- (0001) surface of β-Si$_3$N$_4$ covered by 6.0 NH$_2$ and 6.0 NH per nm², reaction N-H* + Mn(EtCp)2 → N-Mn(EtCp)* + EtCpH (first ligand exchange), 1.50 nm² surface cell: r²SCAN+rVV10 (remark: this method missed its lab check on barriers; a higher saddle may lie on the way; a spin crossing wasn't calculated) activation barrier relative to the adsorbed state 1.47 eV, E$_b$,rev referenced to the adsorbed products 0.33 eV
- hydroxylated (101) surface of α-cristobalite SiO$_2$, 4.9 OH nm⁻², all single silanols, reaction O-Mn(C5H5)* + NH3 → O-Mn(NH2)* + CpH (co-reactant's ligand exchange; following O-H* + MnCp2 → O-Mn(C5H5)* + CpH; the grafted Mn is bonded to one O and one OH of the surface), 1.63 nm² surface cell: HSE06-D3(BJ)//r²SCAN+rVV10 (remark: r2SCAN+rVV10 missed its lab check on barriers; the reference surface isn't in its lowest form) activation barrier relative to the adsorbed state 1.38 eV, transition state energy with respect to the isolated reactants 0.39 eV, E$_b$,rev referenced to the adsorbed products 0.51 eV, effective energy barrier including the desorption step (largest climb from any state to any later state) 1.49 eV
- clean Si0.5Ge0.5(001)-2×1, strained to the lattice of Si (−2.0%), reaction N (adatom) + Si (top layer) → N (top layer) + Si (adatom) (an adatom's exchange into the top layer), 2.36 nm² cell: rev-vdW-DF2//r²SCAN+rVV10 (remark: not checked against measurements; a bare dimer is flat rather than buckled in some state; may be too high, as neighbouring dimers tilt alike at a saddle; one random arrangement of the alloy) energy barrier measured from an intermediate 1.03 eV, reverse activation barrier, largest minimum-to-saddle rise 0.53 eV
- hydrogenated amorphous silicon, with 10% H (modelled as H12Si108), reaction Si-H + H2S → Si-SH + H2 of one molecule with one Si-H bond, at one 1.5 Å bond picked for a low transition state, with the attacked Si bonded to 1 H and 3 Si, and the leaving H to 1 Si: r²SCAN on r²SCAN+rVV10 geometries (remark: barely checked against measurements; a learned potential made the glass; other bonds change too; probably about 0.2 eV too low, to judge by coupled cluster on molecules; the highest of 3 saddles; includes the molecule's move from another atom, where it may react more easily; a higher saddle may lie on the way; the gap nearly closes, so one determinant may be unreliable) E$_{act}$ with respect to the molecule's most favorable state next to the bond 1.19 eV
- Si0.5Ge0.5(100)-(2×1), with one H on each dimer atom, etch step (*Ge)2(*GeH)Si(OH) + H2O(g) → (*Ge)2Si(OH)2 + *GeH2 (H2O breaking the Si-Ge dimer bond), at the Si that starts bonded to O at 1.66, Ge at 2.39, Ge at 2.39 and Ge at 2.46 Å, whose 2.46 Å bond breaks, 1.22 nm² cell: RPBE//r²SCAN+rVV10 (remark: r2SCAN+rVV10 missed its lab check on barriers; one random arrangement of the alloy) activation barrier relative to the adsorbed reactants 1.42 eV
- hydroxylated monoclinic ZrO$_2$(001), with 7.5 bridging OH per nm², reaction O-H* + O-Ta(NMe2)4* → (O)2Ta(NMe2)3* + HNMe2 (later ligand exchange; following O-H* + Ta(NMe2)5 → O-Ta(NMe2)4* + HNMe2; the grafted Ta is bonded to two O of the surface), 1.07 nm² supercell: HSE06-D3(BJ)//r²SCAN+rVV10 (remark: r2SCAN+rVV10 missed its lab check on barriers) activation energy 0.07 eV, reverse activation barrier E$_a$,r with respect to the adsorbed products 0.52 eV
- a-GeS$_2$, reaction S-S + NH3 → S-NH2 + H-S of one molecule with one S-S bond, 3-bond average, typical sites: PBE0-D3(BJ) on r²SCAN+rVV10 geometries (remark: barely checked against measurements; a learned potential made the glass; probably about 0.2 eV too low, to judge by coupled cluster on molecules; many such bonds gave no path; at some sites it includes the molecule's move from another atom, where it may react more easily) E$_{act}$ with respect to the molecule's most favorable state next to the bond 2.18 eV
- Ge(111):H with one H per top Ge, etch step (*Ge)SiI3 + I(g) → *Ge• + SiI4(g) (I• breaking the last Si-Ge back bond, from the Si side), 1.25 nm² surface cell: r²SCAN+rVV10 (remark: this method missed its lab check on barriers; a barrierless path may exist; semilocal DFT tends to lower or remove radicals' barriers) activation barrier relative to the adsorbed state 0.56 eV, overall activation barrier including product desorption (maximum energy increase from any state to a subsequent one) 0.56 eV